{"formula": "a-Hf0.8Ba0.2O1.8/4H-SiC stack", "xc": "dielectric-dependent PBE0", "remark": "a learned potential made the glass", "computed energy gap of the insulator [eV]": 6.157}
{"formula": "amorphous Sn0.6Sr0.4O1.6 on 4H-SiC", "xc": "dielectric-dependent PBE0", "remark": "a learned potential made the glass", "computed energy gap of the insulator [eV]": 4.157}
{"formula": "a-Nb0.6Hf0.4O1.4N0.6/4H-SiC stack", "xc": "dielectric-dependent PBE0", "remark": "a learned potential made the glass", "computed energy gap of the insulator [eV]": 3.409}
{"formula": "a-Hf0.9Ti0.1O2/single-layer WSe2 stack", "xc": "dielectric-dependent PBE0", "remark": "a learned potential made the glass; this method failed its lab check", "computed energy gap of the insulator [eV]": 5.825}
{"formula": "a-B0.6Hf0.4O1.7/4H-SiC stack", "xc": "dielectric-dependent PBE0", "remark": "a learned potential made the glass", "computed energy gap of the insulator [eV]": 7.887}
{"formula": "a-La0.8Ti0.2O1.6/4H-SiC stack", "xc": "dielectric-dependent PBE0", "remark": "a learned potential made the glass", "computed energy gap of the insulator [eV]": 5.455}
{"formula": "a-Si0.9Hf0.1O2/4H-SiC stack", "xc": "dielectric-dependent PBE0", "remark": "a learned potential made the glass", "computed energy gap of the insulator [eV]": 9.132}
{"formula": "a-Hf0.8Y0.2O1.16N0.5/single-layer WSe2 stack", "xc": "dielectric-dependent PBE0", "remark": "a learned potential made the glass; this method failed its lab check", "computed energy gap of the insulator [eV]": 4.271}